| formula | symmetry | system | method | result |
|---|---|---|---|---|
| Mg2Hg2ZnTe5 | I-4m2 | +1% biaxial strain in the (001) plane | HSE | calculated Eg (direct) 1.291 eV |
| ZrIr₂SiGe | I4mm | - | PET-MAD-S 1.6 (machine-learned potential) | average volume per atom 16.1 Å^3/atom |
| Sr₄Zn₃Ga | Pmm2 | - | PET-MAD-S 1.6 (machine-learned potential) | lowest ω_opt(Γ) (< 0 if imaginary) 44.49 1/cm |
| Pt₂Ag₃ | I4/mmm | - | AM05 | average DOS within approximately ±0.2 eV of the Fermi level 0.497 states/eV per atom |
| HfZrSi₂ | P4/mmm | - | SCAN | average DOS within approximately ±0.2 eV of the Fermi level 0.223 states/eV per atom; Fermi velocity averaged over the Fermi surface 4.110 10⁵ m/s |
| CsTaBr₆ (cesium hexabromotantalate(V)) | R3̄ | - | GGA-PBEsol | average volume per atom 37.2 Å^3/atom |
| FePdNi | Cmcm | - | PET-OMat-S (machine-learned potential) | ΔHf -0.04 eV/atom |
| ZrTiN₂ | C2 | - | GGA-PBEsol | ΔHf -1.87 eV/atom |